## bare, unpassivated (-111) surface of the monoclinic polymorph of HfO2, surface Hf atom (bonded to 6 O, and to Co of the adsorbate; 1.1 Å below the adsorbate-free surface's top heavy atom) beside intact adsorbed CoCp(CO)2, surface concentration Γ = 0.76 nm⁻²
HSE06 ΔSCF on r2SCAN+rVV10 geometries results
remark: its lab check passed, but had no case like this; less sure, as electrons probably drifted into a level that the hole pulls down; less sure for a transition metal in a compound
core-level Hf 4f7/2 binding-energy shift (relative to the substrate's own line): 0.04 eV

## SiClOCH(CH3)2* → SiOCH(CH3)2* + Cl* on Si/Ti-terminated Ti5Si3(0001)
harmonic transition-state theory on rev-vdW-DF2 results
remark: this method missed its lab check on barriers; the program warned about an electronic state; the barrier may be far too high, as the top wasn't joined to the reactant; no saddle, as the path falls straight to the products
log10 of the forward rate constant in s⁻¹ (200 °C): 3.5
log10 of the forward rate constant in s⁻¹ (300 °C): 5.2
log10 of the forward rate constant in s⁻¹ (400 °C): 6.4
log10 of the backward rate constant in s⁻¹ (300 °C, per site at unit coverages): -2.2

## In-Ga-Zn oxide (amorphous, 1:2:1 metal atomic ratio), O atom (bonded to 1 In and 2 Zn; to 2 In and 2 Zn without the defect; 2.75 Å from the defect) at an O vacancy (charge +2; the missing O was bonded to 1 In, 1 Ga and 1 Zn; nearest metals Ga at 1.9 Å, Zn at 2.1 Å, In at 3.0 Å, In at 3.1 Å and In at 3.4 Å)
HSE06 on r2SCAN geometries results
remark: such values missed their lab check; a learned potential made the glass; the structure isn't a minimum in HSE06; includes a lasting rearrangement of the glass
quadrupole coupling C_Q of ¹⁷O: 5.26 MHz

## wurtzite GaN (P63mc), B on Ga's site next to Fe on Ga's site, charge 0, spin 5/2, about C1 symmetry, nucleus: Ga with 4 N at 1.95 to 1.96 Å, 3.21 Å from the atom with the most spin
PBEsol on HSE06 geometries results
quadrupole coupling eQVzz/h of ⁶⁹Ga: 3.78 MHz
net spin on the atom (in its Voronoi cell): 0.013 electrons

## a rearranged form of amorphous InGaZnO4 with OH, after adsorbing 5.2 HCl per nm², 1.16 nm² cell
rev-vdW-DF2//r2SCAN+rVV10 results
remark: a rebuilt layer, which a real surface needn't reach; one patch of a glass that a learned potential made
shift of the vacuum level from the unmodified surface (against the potential deep in the slab): 1.09 eV

## decomposition of surface-bound Si2H6 to surface-bound SiH3SiH2 and H on Si-terminated PtSi(011) (b < a < c) bearing an F precoverage of 5.1 per nm², in-plane cell area 1.58 nm²
RPBE//rev-vdW-DF2 results
remark: any barrier to entering the layer is left out
energy of the transition state relative to the gas-phase reactant: 0.94 eV

## bare Ru(10-10), ordered monolayer of the carboxylic acid C5H10O2 (R-COOH → RCOO* + ½ H2, R = butyl), 4.36 molecules per nm², 1 per cell
r2SCAN+rVV10 on rev-vdW-DF2 geometries results
remark: not checked against measurements
reaction energy per molecule (from the uncoated surface and the gas, negative if favourable): -2.22 eV
work function of the uncoated surface: 4.85 eV

## SiH3Cl adsorbate on Co/Si-terminated CoSi(100) with a preadsorbed Me-amd density of 3.2 nm⁻², 1.56 nm² cell, Me-amd: N,N'-dimethylacetamidinate
rev-vdW-DF2 results
remark: the surface itself rearranges; the layer rearranges into a higher form than its reference, and a lower one may exist; it may split as it lands; the layer has a lower arrangement that the search missed
net Bader charge on the adsorbate: -0.27 e
work function change on adsorption: 0.40 eV
highest harmonic wavenumber of the adsorbate: 2143 cm-1

## 1L MoS2 with 2.9 O_S substitutions per nm², recoil ejection of MoO from the surface, Mo at z_top − 1.66 Å (z_top = highest atom), MoO kicked as one unit along the outward normal with its shared ligands, bonded to the surface via 4 Mo-S, 1 Mo-O and 2 O-Mo, A = 1.40 nm², T = 0 K, 19.29 eV recoil, single trajectory, fragment = kicked atoms + ligands that went with them − any that came off
r2SCAN molecular dynamics results
kinetic energy of the departing fragment along the normal (at 95.3 fs): 2.94 eV
kinetic energy of the departing fragment along the normal (at 118.99 fs): 2.99 eV
kinetic energy of the departing fragment along the normal (at 144.76 fs): 1.01 eV
kinetic energy of the departing fragment along the normal (at 183.36 fs): 0.94 eV
kinetic energy of the departing fragment along the normal (at 220.67 fs): 1.11 eV

## Rh (Fm-3m), (7 5 -1) surface, unreconstructed, vicinal to (110)
RPBE on rescaled PBEsol geometries results
remark: not checked against measurements
work function: 4.44 eV

## Pd2Al3 intermetallic (P-3m1, no. 164), isolated 1.03 nm thick (0001) slab, atomic layers: 10, termination: Al on Pd (both faces), unrelaxed first interlayer spacing: 1.02 Å, temperature: 300 K, current direction: [1-100]
RPBE on rescaled r2SCAN geometries results
remark: not checked against measurements
ballistic conductance per width (Fermi level shifted by -0.2 eV): 8.33 G₀/nm
ballistic conductance per width (Fermi level shifted by -0.1 eV): 7.14 G₀/nm
ballistic conductance per width (Fermi level shifted by +0.1 eV): 7.04 G₀/nm
ballistic conductance per width (Fermi level shifted by +0.2 eV): 7.05 G₀/nm

## hydroxyl-covered wurtzite-type ZnO(0001) bearing 5.6 bridge-bonded OH groups per square nanometer, surface Zn atom (bonded to 4 O; 1.3 Å below the adsorbate-free surface's top heavy atom; one of 2 alike) beside the adsorbed product of the step O-H* + InCp → O-In* + CpH, surface concentration Γ = 0.92 nm⁻²
r2SCAN on r2SCAN+rVV10 geometries results
remark: the slab has an unscreened polarization field; the product may have lower forms
Bader charge of Zn (ground state): 1.27 e
Bader charge of Zn (with the core hole, counting its charge): 1.81 e
range of the initial-state Zn 2p3/2 shifts over the like atoms (highest less lowest): 0.21 eV

## amorphous In2O3, In atom (bonded to 6 O; 3.71 Å from the defect) at an O vacancy (charge +2; the missing O was bonded to 4 In; nearest metals In at 2.2 Å, In at 2.6 Å, In at 2.7 Å, In at 2.8 Å and In at 3.6 Å)
r2SCAN results
remark: such values missed their lab check, which had only other elements; a learned potential made the glass; includes a lasting rearrangement of the glass
quadrupole coupling C_Q of ¹¹⁵In: 275 MHz
field-gradient asymmetry η: 0.45

## calcium oxide (CaO) (Fm-3m, no. 225), pure shear stress on the (111) plane in the [11-2] direction
PBEsol results
true shear stress (at 1.4% shear strain): 1.16 GPa
true shear stress (at 3.5% shear strain): 2.93 GPa
true shear stress (at 7% shear strain): 5.90 GPa
true shear stress (at 10.5% shear strain): 8.78 GPa
true shear stress (at 14% shear strain): 11.5 GPa
true shear stress (at 17.5% shear strain): 13.9 GPa

## MoOI(a) → MoO(a) + I(a) on the Si-terminated (110) face of Mo5Si3
r2SCAN+rVV10//rev-vdW-DF2 results
remark: this method puts whole depositions too far uphill
reaction energy (each species adsorbed separately): 0.41 eV

## In-Ga-Zn oxide (amorphous, 1:1:2 metal atomic ratio), O atom (bonded to 2 In and 1 Zn; 3.53 Å from the defect) at an O vacancy (charge 0; the missing O was bonded to 1 Ga and 2 Zn; nearest metals Zn at 1.6 Å, Ga at 1.6 Å, Zn at 2.1 Å, Zn at 3.3 Å and Ga at 3.3 Å)
HSE06 on r2SCAN geometries results
remark: such values missed their lab check; a learned potential made the glass; includes a lasting rearrangement of the glass
quadrupole coupling C_Q of ¹⁷O: 5.82 MHz

## SiO2/Si(001) (model 3), Si atom (bonded to 1 S at 2.15 Å and 3 Si at 2.30 to 2.36 Å; bonded to the added S; 0.9 Å into the Si from the interface) at a Si dangling bond (backed by three Si, a centre of the Pb family) with added SH (charge 0; 0.3 Å into the amorphous SiO2 from the interface) in a stack
PBEsol ΔSCF on HSE06 geometries results
remark: atoms' shifts narrowly missed their lab check; one small model of the interface; the frozen core made Si's shifts 12% too large in test molecules
core-level Si 2p binding-energy shift (relative to the mean line inside the Si without the defect): 0.28 eV
initial-state part of the Si 2p shift (relative to the mean line inside the Si without the defect): 0.04 eV
final-state (screening) part of the Si 2p shift (relative to the mean line inside the Si without the defect): 0.24 eV

## H-decorated V_Si near the HfSiO4/Si(001) interface, 3.1 Å beneath the top (001) surface of Si in contact with HfSiO4, interface 1
HISS results
remark: one site in one model; includes a wider rearrangement of the stack; the defect moves or rebonds away from this site; not checked against measurements
binding energy (positive if bound) relative to a free H atom (charge 0 before and after): 1.88 eV
binding energy (positive if bound) relative to a free H atom (charge -1 before and after): 2.53 eV
binding energy (positive if bound) relative to a free H atom (Fermi level at mid-gap of Si): 1.88 eV
binding energy (positive if bound) relative to a free H atom (Fermi level at the CBM of Si): 2.24 eV

## 2H-AlN, Sb(N) defect, N↑ − N↓ equivalent to 1 μB at q = +5 and 0 μB at q = +4, higher-lying local minimum at q = +4
DD-r2SCAN results
remark: one charge is never the lowest (negative U); the spin is unsure; an unsure charge correction; such values missed their lab check
vertical emission energy if radiative (electron capture at charge +5): 4.10 eV
vertical photoionization energy (hole release from charge +5): 2.55 eV

## non-crystalline GeO2, reaction Ge-O + HCl → Ge-Cl + H-O of one molecule with one Ge-O bond, one representative site, d(Ge–O) = 1.74 Å, ∠Ge–O–Ge = 127°, attacked Ge bound to 4 O, leaving O to 2 Ge
r2SCAN+rVV10 results
remark: not checked against measurements; a learned potential made the glass
energy of the molecule beside the bond before it reacts (relative to the free gas and the empty glass): -0.41 eV

## In-Ga-Zn oxide (amorphous, 3:2:1 metal atomic ratio), O atom (bonded to 1 In and 2 Ga; 3.41 Å from the defect) at interstitial H (charge +1; as a hydroxyl; nearest metals Ga at 2.4 Å, In at 2.5 Å, In at 2.8 Å, In at 2.9 Å and In at 3.0 Å)
LAK on r2SCAN geometries results
remark: such values missed their lab check; a learned potential made the glass
quadrupole coupling C_Q of ¹⁷O: 4.61 MHz

## beta-Ga2O3 (C2/m, no. 12), Pb(Ga) defect, octahedrally coordinated Ga site, q = +1, defect density 1e20 cm⁻³, without phonon-carrier scattering
PBEsol (partly with r2SCAN force constants) + T-matrix and Boltzmann transport results
remark: the same calculation in r2SCAN missed its lab check on dopants that give free carriers; the longest shear waves are probably too slow
mean phonon-defect scattering rate from the mass change alone (1 THz): 0.45 ns⁻¹

## In-Ga-Zn oxide (amorphous, 3:1:2 metal atomic ratio), O atom (neighbours In at 2.11 Å (which has 6 O), In at 2.14 Å (6 O), In at 2.18 Å (6 O), In at 2.43 Å (7 O), Zn at 2.49 Å (5 O)), no defects, quench #6, broadening = 1 eV, energy calibrated to expt. ZnO peak
LAK with a full core hole on r2SCAN geometries results
remark: not checked against measurements; a learned potential made the glass
peak cross-section of the O K-edge absorption (1st of 3 peaks): 1.02 Mb
peak cross-section of the O K-edge absorption (2nd of 3 peaks): 0.87 Mb
peak cross-section of the O K-edge absorption (3rd of 3 peaks): 0.42 Mb

## cubic GaP, Cr(Ga) defect, minimum-energy configuration at every charge state
DD-r2SCAN results
remark: not checked against measurements
transition level above valence band (+1/0): 0.39 eV
pressure coefficient of the transition level's height above the valence band (+1/0): 3 meV/GPa
pressure coefficient of the transition level's depth below the conduction band (+1/0): -21 meV/GPa
measured: GaP (F-43m): defect level above the valence band = 0.5 eV (for Cr, donor (0/+), substitutional on cation site)